Computed values

HSE06-D3(BJ)//r2SCAN+rVV10 with a CCSD(T) cluster correction gives the etch step (*O)SiF3 + SF4(g) → *OSF3 + SiF4(g) (SF4 breaking the last Si-O back bond; once the site has reacted with 2 HF) on OH-terminated amorphous SiO2 (4.1 OH nm⁻²) (Si center with bond distances of 1.56, 1.57 and 1.57 Å to F and 1.60 Å to O before reaction, 1.60 Å bond cleaved, 1.45 nm² simulation cell) (remark: r2SCAN+rVV10 missed its lab check on barriers; one patch of a glass that a learned potential made; one site of one small amorphous model; the surface is metastable, as it has a lower form) an activation energy E_a with respect to the adsorbed reactant state of 0.61 eV, a transition-state energy relative to the separated reactants of 0.20 eV and an energy barrier for the reverse reaction, starting from an intermediate of 0.15 eV.